First-principles data

According to RPBE on r2SCAN geometries, Si_i migration in tetragonal Ta in No. 136 (remark: not checked against measurements) has a solution energy at the highest saddle (against bulk Si) of 2.23 eV.
At the optB86b-vdW on r2SCAN geometries level, Ni migration by the interstitial mechanism in MoSi2 in I4/mmm (remark: not checked against measurements; may not be converged with the cell's size) shows a solution energy at the highest saddle (against bulk Ni) of 5.04 eV.